r²SCAN predicts that Au2TiAl [P4/mmm] has a Ti magnetic moment of 0.89 Bohr magnetons.
r²SCAN gives SnPt<sub>2</sub>Ba [No. 59] a NN Pt–Sn separation of 2.71 angstrom and a NN Ba–Pt separation of 3.28 angstrom.